We ran r2SCAN+rVV10 on SrCuSb (space group P63/mmc) (ISPIN = 1) and found that its mean atomic volume is 26 Å^3/atom.
We ran DFT-r2SCAN on ZrTaN (space group P4/mmm) and found that its mean atomic volume is 14 Å^3/atom.